Calculated properties

- Nb(CH3)3Cl2 on the Si-terminated (10-12) surface of NbSi2 precovered with 16.9 Nb/nm², surface cell area 1.53 nm²: rev-vdW-DF2 (remark: the surface itself rearranges; the layer rearranges into a lower form than its reference; an adsorbed state may be short-lived; it may split as it lands; the layer is metastable) minimum Nb-Nb bond length between adsorbate and surface 2.69 Å, closest C(ads)–Nb(surf) contact 2.22 Å, closest H(ads)–Nb(surf) contact 2.20 Å, closest Cl(ads)–Nb(surf) contact 2.48 Å, longest Nb-C bond length in the adsorbate 2.39 Å, longest Nb-Cl bond length in the adsorbate 2.74 Å